Simulation summary

| formula | case | functional | remark | result |
|---|---|---|---|---|
| amorphous HfO₂ with 6.7×10¹⁴ OH/cm² | inhibitor layer of pinacolborane (bound by HBpin + H* → BC6H12O2* + H2), 1.19 nm² of surface per supercell | r2SCAN+rVV10 | this method missed its lab check on layers' densities and losses; one patch of a glass that a learned potential made; sensitive to the site; the full layer is bonded otherwise than a lone molecule | saturation coverage (until sites run out or further molecules gain over 1.1 eV less than the first) 3.3 molecules per nm² |
| amorphous SiO2 with 4.1 OH per nm² | inhibitor layer of benzotriazole (bound by benzotriazole + OH* → C6H4N3* + H2O), 1.45 nm² cell | HSE06-D3(BJ)//r2SCAN+rVV10 | r2SCAN+rVV10 missed its lab check on layers' densities and losses; one patch of a glass that a learned potential made; the full layer is unfavourable at 200 °C and 100 Pa; the slab has a lower form | saturation coverage (until sites run out or further molecules gain over 0.6 eV less than the first) 2.1 molecules per nm² |
| clean TiN(100) | inhibitor layer of hexafluoroacetylacetone (enol) (bound by Hhfac → C5HO2F6* + ½ H2), 1.78 nm² of surface per supercell | optB88-vdW//r2SCAN+rVV10 | r2SCAN+rVV10 missed its lab check on layers' densities and losses; its electronic state is in doubt; the full layer is bonded otherwise than a lone molecule | saturation coverage (until sites run out or further molecules gain over 2.0 eV less than the first) 2.8 molecules per nm² |
| clean (110) facet of Mo | inhibitor layer of hexanethiol (bound by HexSH → C6H13* + S* + ½ H2), 1.54 nm² of surface per supercell | RPBE//r2SCAN+rVV10 | r2SCAN+rVV10 missed its lab check on layers' densities and losses; the first product reacted further; this form may be reached only by further steps | saturation coverage (until sites run out or further molecules gain over 1.6 eV less than the first) 3.3 molecules per nm² |
| β-Si₃N₄(0001) with 6.0 × 10¹⁴ cm⁻² OH and 6.0 × 10¹⁴ cm⁻² NH | inhibitor layer of trimethoxy(propyl)silane (bound by Si(nPr)(OMe)3 + H* → SiC5H13O2* + CH4O), 1.50 nm² of surface per supercell | HSE06-D3(BJ)//r2SCAN+rVV10 | r2SCAN+rVV10 missed its lab check on layers' densities and losses; the slab has a lower form; this layer may not form | saturation coverage (until sites run out or further molecules gain over 0.5 eV less than the first) 2.0 molecules per nm² |
| clean (110) facet of W | inhibitor layer of (dimethylamino)dimethyl(octyl)silane (bound by SiMe2(nOct)(NMe2) → SiC11H26N* + CH3*), 1.48 nm² of surface per supercell | rev-vdW-DF2//r2SCAN+rVV10 | r2SCAN+rVV10 missed its lab check on layers' densities and losses; this form may be reached only by further steps | saturation coverage (until sites run out or further molecules gain over 1.6 eV less than the first) 1.3 molecules per nm² |
| amorphous Al₂O₃ with 7.2×10¹⁴ OH/cm² | inhibitor layer of 1,3-diisopropylimidazol-2-ylidene (bound by IiPr → IiPr*), 1.11 nm² of surface per supercell | HSE06-D3(BJ)//r2SCAN+rVV10 | r2SCAN+rVV10 missed its lab check on layers' densities and losses; one more molecule would fit; one patch of a glass that a learned potential made; the slab has a lower form | saturation coverage (until sites run out or further molecules gain over 0.5 eV less than the first) 0.9 molecules per nm² |
| clean (111) facet of Cu | inhibitor layer of imidazole (bound by imidazole → C3H3N2* + ½ H2), 1.48 nm² of surface per supercell | optB88-vdW//r2SCAN+rVV10 | r2SCAN+rVV10 missed its lab check on layers' densities and losses | saturation coverage (until sites run out or further molecules gain over 0.5 eV less than the first) 6.1 molecules per nm² |